PET-MAD-S 1.6 (machine-learned potential) run on Nb2O5 in Pmm2, +1.5% biaxial strain in the (001) plane finished: energy relative to the unstrained structure = 5.266 meV/atom, average in-plane normal stress (+ tensile, − compressive) = 4.536 GPa
PET-OMat-S (machine-learned potential) run on trigonal GeSi in P3m1, #156, [11-20] axis strained uniaxially by +3.6% finished: energy relative to the unstrained structure = 10.66 meV/atom, stress along the uniaxial loading direction (positive for tension) = 4.242 GPa
DFT-PBE run on tetragonal MoO12W3 in P4mm, #99, +1.6% isotropic strain within the (001) plane (remark: doubtful) finished: energy relative to the unstrained structure = 9.197 meV/atom
DFT-PBEsol run on ScAlO3 in R32, +1.5% biaxial strain in the (11-20) plane finished: energy relative to the unstrained structure = 4.782 meV/atom, average in-plane normal stress (+ tensile, − compressive) = 5.165 GPa